We ran PBEsol on iron (Fe) in Im-3m, No. 229 (fully relaxed (110)[1-11] shear deformation) and found that its relative volume change at 1.4% shear strain is 0.0 %, its relative volume change at 3.5% shear strain is 0.0 %, its relative volume change at 7% shear strain is 0.2 %, its relative volume change at 10.5% shear strain is 0.6 %, its relative volume change at 14% shear strain is 1.1 % and its relative volume change at 17.5% shear strain is 1.5 %.
We ran r2SCAN on zirconium diboride (ZrB2) in P6/mmm, No. 191 (AlB2-type, (11-22)[-1-123] shear, other stress components relaxed) and found that its relative volume change at 21% shear strain is 3.0 %, its relative volume change at 24.5% shear strain is 3.9 %, its relative volume change at 28% shear strain is 4.9 %, its relative volume change at 31.5% shear strain is 6.0 %, its relative volume change at 35% shear strain is 7.3 % and its relative volume change at 38.5% shear strain is 8.7 %.
When tungsten disilicide (WSi2) in I4/mmm, No. 139 (C11b structure, (010)[100] shear, all other stress components relaxed) is calculated with r2SCAN (remark: past the first instability in r2SCAN), the relative volume change at 17.5% shear strain is 3.3 %, the relative volume change at 21% shear strain is 4.7 %, the relative volume change at 24.5% shear strain is 6.2 %, the relative volume change at 28% shear strain is 7.8 %, the relative volume change at 29.8% shear strain is 8.7 % and the relative volume change at 31.5% shear strain is 9.2 %.
We ran r2SCAN on Ga2O3 in C2/m (β-gallia-type structure, axes b < c < a, β = 104°, in hydrostatic tension) (remark: past the peak, where the crystal may have given way; past the first instability in r2SCAN) and found that its ΔV/V0 at an average linear strain of 5% is 14.7 %.
When nickel monosilicide (NiSi) in Pnma, No. 62 (structure type MnP, b < a < c, biaxial tension with εxx = εyy and σzz = 0, z ⊥ (010)) is calculated with r2SCAN, the relative volume change at 20% biaxial strain is 14.6 %.
We ran r2SCAN on titanium nitride (TiN) in Fm-3m, No. 225 (fully relaxed (110)[001] shear deformation) and found that its relative volume change at 1.4% shear strain is 0.0 %, its relative volume change at 3.5% shear strain is 0.0 %, its relative volume change at 7% shear strain is 0.0 %, its relative volume change at 10.5% shear strain is 0.0 %, its relative volume change at 14% shear strain is 0.0 % and its relative volume change at 17.5% shear strain is 0.1 %.
We ran r2SCAN on gallium arsenide (GaAs) in F-43m, No. 216 ((111)[11-2] shear with a fixed superimposed hydrostatic pressure of 8 GPa, other stresses relaxed to their hydrostatic values, stress and strain in excess of the hydrostatic preload) and found that its relative volume change at 1.4% shear strain is 0.0 %, its relative volume change at 3.5% shear strain is 0.0 %, its relative volume change at 7% shear strain is -0.1 %, its relative volume change at 10.5% shear strain is -0.2 %, its relative volume change at 14% shear strain is -0.5 % and its relative volume change at 17.5% shear strain is -0.7 %.
We ran r2SCAN on an ordered alloy with Zn on 1 of 16 Si sites in Si in Fd-3m (neutral Si15Zn cell of symmetry F-43m, in tension along [111], other stresses relaxed) and found that its dilatation at 15% applied strain in tension is 9.2 %, its dilatation at 17.5% applied strain in tension is 11.2 %, its dilatation at 20% applied strain in tension is 13.2 % and its dilatation at 22.5% applied strain in tension is 15.3 %.
We ran r2SCAN on aluminum nitride (AlN) in P63mc, No. 186 (wurtzite-type, sheared along [0001] on (10-10) with the remaining stresses relaxed to zero) and found that its relative volume change at 1.4% shear strain is 0.0 %, its relative volume change at 3.5% shear strain is 0.0 %, its relative volume change at 7% shear strain is -0.1 %, its relative volume change at 10.5% shear strain is -0.2 %, its relative volume change at 14% shear strain is -0.3 % and its relative volume change at 17.5% shear strain is -0.5 %.
When gallium nitride (GaN) in P63mc, No. 186 (wurtzite, (0001)[1-100] shear under constant 2 GPa hydrostatic tension, other stress components relaxed, stress and strain relative to the hydrostatic state) is calculated with r2SCAN, the relative volume change at 1.4% shear strain is 0.0 %, the relative volume change at 3.5% shear strain is 0.0 %, the relative volume change at 7% shear strain is -0.1 %, the relative volume change at 10.5% shear strain is -0.2 %, the relative volume change at 14% shear strain is -0.4 % and the relative volume change at 17.5% shear strain is -0.7 %.
When Al2O3 in R-3c (corundum-type structure, in biaxial tension in (11-20), equal strains in the plane, free along its normal) is calculated with r2SCAN, the relative volume change at 0.8% biaxial strain is 1.2 %, the relative volume change at 2% biaxial strain is 2.9 %, the relative volume change at 4% biaxial strain is 5.8 %, the relative volume change at 6% biaxial strain is 8.6 % and the relative volume change at 8% biaxial strain is 11.4 %.
We ran r2SCAN on lithium niobate (LiNbO3) in R3c, No. 161 (structure type LiNbO3, tensile axis ∥ [0001], other σij = 0) and found that its dilatation at 1% applied strain in tension is 0.5 %, its dilatation at 2.5% applied strain in tension is 1.2 %, its dilatation at 5% applied strain in tension is 2.5 %, its dilatation at 7.5% applied strain in tension is 4.0 % and its dilatation at 10% applied strain in tension is 5.6 %.
We ran r2SCAN on titanium disilicide (TiSi2) in Fddd, No. 70 (C54 structure, axes b < a < c, in compression along [010], other stresses relaxed) and found that its change in volume when compressed to 0.8% strain is -0.6 %, its change in volume when compressed to 2% strain is -1.5 %, its change in volume when compressed to 4% strain is -2.9 %, its change in volume when compressed to 6% strain is -4.2 %, its change in volume when compressed to 8% strain is -5.4 % and its change in volume when compressed to 10% strain is -6.5 %.
When tantalum nitride (TaN) in Fm-3m, No. 225 (under uniaxial tension along [100], all other stress components relaxed) is calculated with r2SCAN (remark: in r2SCAN the structure is unstable, or nearly so, even before it's strained), the dilatation at 12.5% applied strain in tension is 7.5 %, the dilatation at 13.8% applied strain in tension is 8.3 % and the dilatation at 15% applied strain in tension is 9.0 %.
When hafnium nitride (HfN) in Fm-3m, No. 225 (under uniaxial tension along [100], all other stress components relaxed) is calculated with r2SCAN (remark: past the first instability in r2SCAN), the dilatation at 8.8% applied strain in tension is 6.1 %, the dilatation at 10% applied strain in tension is 6.9 %, the dilatation at 11% applied strain in tension is 7.6 %, the dilatation at 12.5% applied strain in tension is 8.6 % and the dilatation at 15% applied strain in tension is 10.2 %.
We ran r2SCAN on SiC in P63mc (4H polytype, in biaxial tension in (0001), equal strains in the plane, free along its normal) and found that its relative volume change at 0.8% biaxial strain is 1.5 %, its relative volume change at 2% biaxial strain is 3.7 %, its relative volume change at 4% biaxial strain is 7.5 %, its relative volume change at 6% biaxial strain is 11.4 %, its relative volume change at 8% biaxial strain is 15.3 % and its relative volume change at 10% biaxial strain is 19.4 %.